Computed values

Formula & Space group & System & Method & Remark & Substitution energy [eV] \\
\hline
Pb₇S₃Se₃Te & Cm & Sn dopant on a Pb site (Sn(Pb)) (site 2 of 7), site fraction 1/21 & r2SCAN+rVV10 & - & 0.52 \\
D022 TaPd₃ & - & Fe dopant on a Pd site (Fe(Pd)) (site 1 of 2), site fraction 1/27 & BEEF-vdW & doubtful: it includes the strain energy of another functional's geometry & 0.92 \\
Sn₃CuO₄ & - & P dopant on an O site (P(O)) (next to 4 Sn) in a sheet, site fraction 1/16 & SevenNet-l3i5 (machine-learned potential) & - & 3.45 \\
CuTa₂O₆ & Immm & W dopant on a Ta site (W(Ta)), site fraction 1/8 & DFT-PBEsol & - & 1.72 \\
Pt2AgSe4 & I41/amd & Ir substituting for Pt, 1 in 8 & r2SCAN+SOC & doubtful: it includes the strain energy of another functional's geometry & -0.46 \\
C15 TaV2 & Fd-3m & Zn substituting for V, 1 in 16 & BEEF-vdW & doubtful: it includes the strain energy of another functional's geometry & 0.13 \\
Hf3ZrSSe7 & P3m1 & Bi substituting for Se (site 7 of 7), 1 in 21 & rVV10 & - & 2.77 \\
MgNiSi & I4/mmm & Al substituting for Si, 1 in 10 & DFT (LDA) & doubtful: it includes the strain energy of another functional's geometry & 0.42 \\
SrCa₂ZnN & Pmmm & K dopant on a Sr site (K(Sr)), site fraction 1/6 & MACE-MPA-0 (machine-learned potential) & - & 1.23 \\
NaLiBa₂H₆ & P4/mmm & Cd dopant on a Na site (Cd(Na)), site fraction 1/4 & SevenNet-0 (machine-learned potential) & - & 0.37 \\
C15 LaRh₂ & Fd3̄m & Au dopant on a Rh site (Au(Rh)), site fraction 1/16 & DFT-HSE06 & - & 0.18 \\
TlBr & P63/mmc & Zn substituting for Tl, 1 in 18 & DFT-PBEsol & - & 1.60 \\
IrWO₅ & Amm2 & Cl dopant on an O site (Cl(O)) (next to 2 Ir and 1 W), site fraction 1/20 & vdW-DF2 & doubtful: it includes the strain energy of another functional's geometry & 1.99 \\
AgInSn₂ & P4/mmm & Cd dopant on an Ag site (Cd(Ag)), site fraction 1/9 & DFT-r2SCAN & - & 0.01 \\
Sr₂Pt₃AgAl₄ & P4̄m2 & Ca dopant on a Sr site (Ca(Sr)), site fraction 1/8 & WC & doubtful: it includes the strain energy of another functional's geometry & 0.00 \\
LaCoSi₃ & I4mm & Sr dopant on a La site (Sr(La)), site fraction 1/5 & PET-MAD-S 1.6 (machine-learned potential) & - & 1.32 \\